Formula & System & Functional & Remark & net Rh deposition per ALD cycle at 400 °C [atoms/nm²] \\
\hline
thermal atomic layer deposition of rhodium from [Rh(acac)(cod)] and HCOOH on the Rh(100) surface & doses: 10 Pa for 2 s then 100 Pa for 10 s, with 5 s purges, acac: acetylacetonate, cod: 1,5-cyclooctadiene & a mean-field microkinetic model on r2SCAN+rVV10//rev-vdW-DF2 (worse than guessing on published processes) & this model missed its lab check; the model has no sink for the precursor's carbon, so any that stays limits growth; self-limited growth, with solid C favoured & 0.63 \\